r2SCAN run on an extra Rh atom in hydrogenated amorphous silicon, with 10% H, mean over cells' lowest sites (remark: not checked against measurements; a learned potential made the glass; a charge between them is left out, as it didn't stay on the guest) finished: transition level ε(+1/-1) measured from the VBM = 0.54 eV
HSE06 run on baddeleyite (ZrO2), Cl on the O site, O site in a shell of 3 Zr, mean radius 2.09 Å, charge states +1 and 0 with net moments of 0 μB and 1 μB respectively finished: transition level ε(+1/0) measured from the VBM = 4.89 eV, donor ionization energy (+1/0) = 0.40 eV
HSEsol run on baddeleyite-type HfO2, complex of In on the Hf site and an O vacancy defect, energetically preferred configuration in each charge state (remark: not checked against measurements) finished: transition level ε(+2/+1) measured from the VBM = 0.18 eV, pressure coefficient of ε(+2/+1) − EV = -1 meV/GPa, ∂(E_CBM − ε(+2/+1))/∂P = 13 meV/GPa
G0W0 from r2SCAN + r2SCAN relaxation energies run on yttrium aluminum garnet (Y3Al5O12), Cu on the Al site, 16a site, CN = 6 (O), d_avg = 1.92 Å (remark: less sure for a partly filled d or f shell; the carriers may be the host's own; a charge may not be stable; the host's gap may be too narrow; a doubtful quasiparticle; not converged with the cell's size; not checked against measurements) finished: transition level ε(+2/+1) measured from the VBM = 0.72 eV
r2SCAN+rVV10 + SOC run on Al on Ge's site in free-standing monolayer GeS (puckered) (remark: such values missed their lab check) finished: transition level ε(+1/0) measured from the VBM = 0.64 eV, donor ionization energy (+1/0) = 1.32 eV, (+1/0) charge transition level relative to the vacuum level = -4.70 eV, acceptor ionization energy (0/-1) = 1.48 eV, transition level ε(0/-1) measured down from the CBM = 0.47 eV, (0/-1) charge transition level relative to the vacuum level = -3.85 eV
HSE06 run on ordered AlSb0.75As0.25 (space group P-43m, #215), Hf on the Al site, ordered alloy (remark: spin-orbit coupling matters here, and is left out; less sure for a partly filled d or f shell; this method missed its lab check) finished: transition level ε(+1/0) measured from the VBM = 1.10 eV, donor ionization energy (+1/0) = 0.33 eV
HSE06 run on zinc-blende Si0.5Ge0.5, Fe on the Si site, ordered alloy, ground-state structure in each charge state (remark: not checked against measurements) finished: transition level ε(-1/-2) measured from the VBM = 0.88 eV, pressure coefficient of ε(-1/-2) − EV = 9 meV/GPa, ∂(E_CBM − ε(-1/-2))/∂P = -26 meV/GPa
DD-r2SCAN run on 3C-SiC (space group F-43m), Cu on Si's site, net spin 2 μB at charge -1 and 1 μB at charge -2 (remark: the spin is unsure) finished: transition level ε(-1/-2) measured from the VBM = 2.13 eV, transition level ε(-1/-2) measured down from the CBM = 0.47 eV
DD-RSH-CAM run on ZrSiO4 (space group I41/amd, #141), Ce on the Zr site (remark: less sure for a partly filled d or f shell; not checked against measurements) finished: acceptor ionization energy (0/-1) = 4.65 eV, transition level ε(0/-1) measured down from the CBM = 3.35 eV
r2SCAN with HSE06 band edges run on B-Nb2O5 (space group C2/c, #15), Co on the Nb site (remark: less sure for a partly filled d or f shell; an unsure finite-size correction; the carriers may be the host's own; a charge may not be stable; the host's gap is unsure; this method missed its lab check) finished: transition level ε(+6/+5) measured from the VBM = 0.45 eV, transition level ε(+6/+5) measured down from the CBM = 3.61 eV
r2SCAN run on corundum (Al2O3), complex of C on the O site and C on the O site, energetically preferred configuration in each charge state (remark: not checked against measurements) finished: transition level ε(+2/+1) measured from the VBM = 2.77 eV, pressure coefficient of ε(+2/+1) − EV = -8 meV/GPa, ∂(E_CBM − ε(+2/+1))/∂P = 58 meV/GPa
DD-RSH-CAM run on ordered Mg0.5Zn0.5O (space group Pmc21, #26), Ag on the Mg site, ordered alloy (remark: a charge may not be stable; less sure for a partly filled d or f shell; the host's gap may be too wide; this method missed its lab check) finished: transition level ε(+2/+1) measured from the VBM = 1.08 eV, transition level ε(+2/+1) measured down from the CBM = 4.66 eV, transition level ε(+1/0) measured from the VBM = 1.95 eV, donor ionization energy (+1/0) = 3.79 eV, acceptor ionization energy (0/-1) = 2.85 eV, transition level ε(0/-1) measured down from the CBM = 2.88 eV
HSE06 run on HfZrO4 (space group Pc), La on Zr's site next to Y on Zr's site, an ordered alloy, in its lowest form at each charge (remark: the pair may not be bound; its two charges lie on unlike sites or axes; not checked against measurements) finished: transition level ε(0/-2) measured from the VBM = 1.09 eV, pressure coefficient of ε(0/-2) − EV = 5 meV/GPa, ∂(E_CBM − ε(0/-2))/∂P = 5 meV/GPa
G0W0 from r2SCAN + r2SCAN relaxation energies run on luzonite Ga3AlAs4 (space group P-43m), interstitial H, an ordered alloy (remark: a lower state may be missing; not converged with the cell's size; not checked against measurements) finished: transition level ε(+1/-1) measured from the VBM = 0.99 eV
G0W0 from r2SCAN + r2SCAN relaxation energies run on ordered PbZr0.5Ti0.5O3 (space group R3m, #160), Pt on the Pb site, 3a site, CN = 9 (O), d_avg = 2.77 Å (remark: spin-orbit coupling matters here, and is left out; less sure for a partly filled d or f shell; a charge may not be stable; the host's gap is unsure; not converged with the cell's size; not checked against measurements) finished: transition level ε(+3/+2) measured from the VBM = 0.36 eV
DD-RSH-CAM + a hydrogenic model with r2SCAN's band mass run on InSb, Pb on the In site (remark: an unsure finite-size correction; spin-orbit coupling matters here, and is left out; this method missed its lab check) finished: transition level ε(+1/0) measured from the VBM = 0.44 eV, donor ionization energy (+1/0) = 0.00 eV
HSE06 run on alpha-quartz SiO2 (space group P3221), Sn on Si's site next to a vacancy of Si, net spin 0 μB at charge 0 and 1 μB at charge -1 (remark: the same atoms are lower as another defect) finished: acceptor ionization energy (0/-1) = 3.11 eV, transition level ε(0/-1) measured down from the CBM = 4.71 eV
r2SCAN with HSE06 band edges run on hafnon (HfSiO4), Fe interstitial (remark: a lower state may be missing; less sure for a partly filled d or f shell; a charge may not be stable; the host's gap may be too narrow) finished: acceptor ionization energy (0/-1) = 5.67 eV, transition level ε(0/-1) measured down from the CBM = 1.58 eV, transition level ε(-1/-2) measured from the VBM = 5.82 eV, transition level ε(-1/-2) measured down from the CBM = 1.43 eV
DD-RSH-CAM run on As2Se3 (space group C2/m, #12), Ba on the As site, 4i site, CN = 6 (Se), mean d = 2.68 Å (remark: this method missed its lab check) finished: transition level ε(+1/-1) measured from the VBM = 0.28 eV, transition level ε(+1/-1) measured down from the CBM = 0.66 eV
HSE06 run on rutile SnO2 (space group P42/mnm), N on O's site next to Nb on Sn's site, in its lowest form at each charge (remark: the pair may not be bound; its two charges lie on unlike sites or axes; not checked against measurements) finished: transition level ε(+1/0) measured from the VBM = 1.40 eV, pressure coefficient of ε(+1/0) − EV = -6 meV/GPa, ∂(E_CBM − ε(+1/0))/∂P = 61 meV/GPa
HSE06 run on AlN, Au on the Al site, net magnetization 2 μB (q = 0), 1 μB (q = -1) finished: acceptor ionization energy (0/-1) = 1.99 eV, transition level ε(0/-1) measured down from the CBM = 3.61 eV
HSE06 run on GaP, complex of Si on the Ga site and Si on the Ga site, energetically preferred configuration in each charge state (remark: not checked against measurements) finished: transition level ε(+1/0) measured from the VBM = 2.01 eV, pressure coefficient of ε(+1/0) − EV = 2 meV/GPa, ∂(E_CBM − ε(+1/0))/∂P = -22 meV/GPa
DD-r2SCAN run on GaAs, complex of S on the As site and a Ga vacancy defect, net magnetization 1 μB (q = -1), 0 μB (q = -2) finished: transition level ε(-1/-2) measured from the VBM = 0.51 eV, transition level ε(-1/-2) measured down from the CBM = 0.84 eV
G0W0 from r2SCAN + r2SCAN relaxation energies run on hexagonal La2O3, Pt on the La site (remark: spin-orbit coupling matters here, and is left out; less sure for a partly filled d or f shell; r2SCAN misplaces the host's 4f levels; the host's gap may be too narrow; not converged with the cell's size; not checked against measurements) finished: transition level ε(+2/+1) measured from the VBM = 0.81 eV, transition level ε(+1/-1) measured from the VBM = 1.79 eV, transition level ε(-1/-3) measured from the VBM = 3.47 eV